Calculated properties

compound & case & functional & remark & result \\
\hline
the gas-phase dissociation SnMe3(O2CH) → SnMe3 + O2CH & - & B2GP-PLYP-D3(BJ)//ωB97X-D3(BJ) & not checked against measurements & dissociation energy at 0 K 4.43 eV \\
gas-phase dissociative electron attachment e⁻ + MoO2Cl(OiPr) → MoO2Cl⁻ + OiPr & - & PBE0-D3(BJ)//ωB97X-D3(BJ) & not checked against measurements; a ground state's spin is unsure & 0 K thermochemical threshold energy 1.74 eV \\
the gas-phase dissociative ionization e⁻ + NbO(NH2)2 → Nb(NH2)2 + O⁺ + 2 e⁻ & - & CCSD(T)//ωB97X-D3(BJ) & not checked against measurements; a large triples correction & 0 K thermochemical threshold energy 21.49 eV \\
a-InGaZnO4 model prepared by cooling at 3 K/ps & O vacancy (charge +1; the missing O was bonded to 1 Ga and 2 Zn; nearest metals Ga at 1.8 Å, Zn at 2.1 Å, Zn at 2.1 Å, Zn at 3.2 Å and Zn at 3.5 Å) & HSE06 on r2SCAN geometries & not checked against measurements; a learned potential made the glass; this form is never the stable one in HSE06 & square root of the second central moment of the full EPR spectrum due to In, Ga and H hyperfine interactions 92.3 mT; residual In, Ga and H hyperfine-induced ESR width without the dominant nucleus (SD of the full spectrum about its centre) 9.8 mT; spin delocalization (participation ratio, fraction of the ~170-atom cell) 0.030 \\